{"formula": "clean (10-10) surface of AlN", "case": "surface Al atom (bonded to 3 N, and to C of the adsorbate; 0.2 Å above the adsorbate-free surface's top heavy atom) beside reacted GaEt3 (split into C4H10Ga (on Al and N) and C2H5 (on Al)), coverage 1.08 per nm²", "xc": "r2SCAN+rVV10", "remark": "other products may be lower", "shortest Al-N bond distance [Å]": 1.84, "d_max(Al–N) [Å]": 1.96, "Al–C bond length to the adsorbate [Å]": 1.98}